When the (11$\bar{2}$0) face of trigonal RbLiGeF$_6$ (P312) (10.4 Å thin film) is calculated with r2SCAN meta-GGA, the electron affinity is 3.05 eV.

When a free-standing 2D crystal of Pt$_3$TeS$_5$ is calculated with r2SCAN meta-GGA (remark: doubtful), the electron affinity is 4.22 eV.